Computed values

| Crystal | Space group | Method | E_f [eV atom⁻¹] |
|---|---|---|---|
| SnCdSe2 | P4/mmm | r2SCAN | -0.52 |